Simulation summary

r2SCAN+rVV10 and PBEsol run on CsGdZnTe₃ (Cmcm) finished: highest LO frequency of the IR-active modes = 194 cm^-1
r2SCAN and r2SCAN+rVV10 run on Ag₂BeSiTe₄ (I4̄) finished: highest LO frequency of the IR-active modes = 448 cm^-1
r²SCAN run on Ag₂AuGaF₆ (C2/m) finished: highest LO frequency of the IR-active modes = 566 cm^-1
r2SCAN+U and HSE06 run on Ga₂CrMoO₆ (C2/c) finished: highest LO frequency of the IR-active modes = 779 cm^-1
r2SCAN+U and HSE06 run on Mn₃OF₅ (C2/m) finished: highest LO frequency of the IR-active modes = 627 cm^-1
r²SCAN run on YRhTeO₆ (P3̄1c) finished: highest LO frequency of the IR-active modes = 714 cm^-1
r2SCAN+U and HSE06 run on α-iron(III) oxyhydroxide finished: highest LO frequency of the IR-active modes = 3421 cm^-1
r2SCAN and HSE06 run on Ca₂N₂Se (P1̄) finished: highest LO frequency of the IR-active modes = 413 cm^-1
r²SCAN run on SrCaZnAsP (Cmc2₁) finished: highest LO frequency of the IR-active modes = 306 cm^-1
r2SCAN+U and HSE06 run on Mg₃₀NiCoO₃₂ (P4/mmm) finished: highest LO frequency of the IR-active modes = 714 cm^-1
r2SCAN+U and HSE06 run on BiCoO(AsO₄) (P1̄) finished: highest LO frequency of the IR-active modes = 879 cm^-1
r2SCAN and r2SCAN+rVV10 run on BiCuP₂Se₆ (R3̄) finished: highest LO frequency of the IR-active modes = 455 cm^-1
r2SCAN and r2SCAN+rVV10 run on KAgSe (P4/nmm) finished: highest LO frequency of the IR-active modes = 172 cm^-1
r²SCAN run on Sr2CdTeO6 (P21/c) finished: highest LO frequency of the IR-active modes = 716 cm^-1
r²SCAN run on pseudowollastonite-type SrGeO3 (C2/c) finished: highest LO frequency of the IR-active modes = 893 cm^-1
r²SCAN run on SrHgAs2O7 (P-1) finished: highest LO frequency of the IR-active modes = 939 cm^-1
r2SCAN+U and HSE06 run on AgNiCrF₆ (P3̄1c) finished: highest LO frequency of the IR-active modes = 592 cm^-1
r²SCAN run on Li₂Ti₆O₁₃ (lithium hexatitanate) (C2/m) finished: highest LO frequency of the IR-active modes = 970 cm^-1
r2SCAN and HSE06 run on delafossite YbAgO₂ finished: highest LO frequency of the IR-active modes = 635 cm^-1
r²SCAN run on Cu₂O₃ (copper sesquioxide) (Fdd2) finished: highest LO frequency of the IR-active modes = 657 cm^-1
r2SCAN+U and HSE06 run on Li3Ni2SbO6 (C2/m) finished: highest LO frequency of the IR-active modes = 690 cm^-1
r2SCAN and r2SCAN+rVV10 run on hexagonal barium dibromide finished: highest LO frequency of the IR-active modes = 164 cm^-1
r2SCAN+rVV10 and PBEsol+U run on SrCaMnTe₃ (Cmcm) finished: highest LO frequency of the IR-active modes = 226 cm^-1
r2SCAN and PBEsol+U run on MgMnHfS₄ (Imma) finished: highest LO frequency of the IR-active modes = 387 cm^-1
r2SCAN+U and HSE06 run on HfV₂O₆ (Cm) finished: highest LO frequency of the IR-active modes = 929 cm^-1
r²SCAN run on Ca₄Al₂Si₂O₁₁ (C2) finished: highest LO frequency of the IR-active modes = 1142 cm^-1
r²SCAN run on magnesite (magnesium carbonate) finished: highest LO frequency of the IR-active modes = 1606 cm^-1
r²SCAN run on Al₃BC₃ (P6₃/mmc) finished: highest LO frequency of the IR-active modes = 1658 cm^-1
r²SCAN run on orthorhombic distrontium silicide (Pnma) finished: highest LO frequency of the IR-active modes = 252 cm^-1
r2SCAN and r2SCAN+rVV10 run on IrTe₆I₃ (R3̄c) finished: highest LO frequency of the IR-active modes = 179 cm^-1
r2SCAN and r2SCAN+rVV10 run on tetragonal TlSe (I4/mcm) finished: highest LO frequency of the IR-active modes = 178 cm^-1
r2SCAN and r2SCAN+rVV10 run on skutterudite Sn3Ir2Te3 (R-3) finished: highest LO frequency of the IR-active modes = 236 cm^-1